Formula & Space group & System & Theory & Result \\
\hline
CsRbLi2Br4 & Imm2, #44 & [100], [010] shear strain component = +1.2% & PBEsol & energy relative to the unstrained structure 0.071 meV per atom; shear stress 0.062 GPa \\
NiPt3Te4 & Fmmm, #69 & - & LDA & formation enthalpy -0.10 eV atom⁻¹ \\
MgAgCl3 & P-31m, #162 & - & PBE0 & computed bandgap energy 5.37 eV \\
Cr3W & Immm, #71 & - & r²SCAN & mean density of states in a window of roughly ±0.2 eV centred on EF 0.618 states/eV per atom; average electron speed at the Fermi level 5.063 10⁵ m/s \\